1. tetragonal Cd4O3Se (I-42m): r2SCAN meta-GGA net magnetization 0.00 μ_B/atom
2. orthorhombic Cu2ZnGeTe2S2 (P2_12_12): HSE06 hybrid DFT theoretical minimum direct band gap 0.86 eV, theoretical fundamental gap including spin–orbit effects 0.76 eV
3. TiVS3 (R-3): r2SCAN meta-GGA rigidity modulus 53 GPa, elastic modulus 126 GPa
4. ZrFe6Ge6 (P6/mmm), (11-20) surface: r2SCAN meta-GGA work function φ 4.09 eV
5. monoclinic Mg8V5O16 (Cm): r2SCAN+U rigidity modulus 97 GPa, elastic modulus 236 GPa
6. CaZrV2O8 (I-4m2): HSE06 hybrid DFT lattice contribution to the a-axis thermal conductivity at 300 K (HSE06 + BTE) 4.65 W/m·K, b-axis lattice thermal conductivity at 300 K (HSE06, phonon BTE) 4.65 W/m·K, HSE06 κ_ph(300 K) along the crystallographic c axis from the Peierls–Boltzmann equation 6.45 W/m·K, thermal-conductivity-weighted median phonon mean free path at 300 K from HSE06 BTE calculations 13.6 nm, direction-averaged LTC in the isotopically pure limit at 300 K (phonon BTE at the HSE06 level) 5.27 W/m·K, four-phonon scattering fraction for heat-carrying phonons at 300 K (BTE, HSE06) 8.4 %
7. double perovskite LiSm2OsO6: HSE06 hybrid DFT (remark: 4f levels left out) theoretical electronic band gap 2.42 eV
8. BaCu3O4 (Cmmm): r2SCAN+U (remark: without scattering by spins) r2SCAN+U phonon thermal conductivity in the a direction at 300 K from Boltzmann transport theory 7.05 W/m·K, b-axis κ_L at 300 K from the phonon BTE with r2SCAN+U 6.73 W/m·K, lattice thermal conductivity along the c axis at 300 K (BTE, r2SCAN+U) 2.82 W/m·K, r2SCAN+U Boltzmann-transport lattice thermal conductivity κ_l along the highest-κ direction at 300 K 7.05 W/m·K, κ_l,avg (300 K, isotopically pure, BTE, r²SCAN+U) 5.57 W/m·K
9. cubic cesium hexachlorogermanate (Fm-3m): the Bethe-Salpeter equation for an X-ray absorption spectrum (on r2SCAN's bands) BSE absorption cross-section at the first Cl K-edge peak 0.15 Mb
10. orthorhombic CaMgF4 (Cmc2_1), (010) face: r2SCAN+rVV10 ionization energy 8.43 eV
11. tetragonal CaPr2Si2 (P4/mbm): r2SCAN meta-GGA D_calc 4.71 g/cm3, signed distance to the hull of all other phases (positive above) -40 meV atom⁻¹, density of states at the Fermi level 0.37 per eV per atom
12. triclinic HfTe4Cl6 (P-1), (10-1) face: r2SCAN+rVV10 specific surface energy 0.22 J/m^2